| formula | space group | theory | result |
|---|---|---|---|
| NbCo<sub>3</sub> | P6<sub>3</sub>mc, No. 186 | RPBE | Nb spin moment 0.36 μ_B; Co spin moment 1.53 μ_B |
| NbMn2 | P63/mmc | revPBE+D3 | Nb spin moment 0.01 μ_B; Mn spin moment 0.77 μ_B |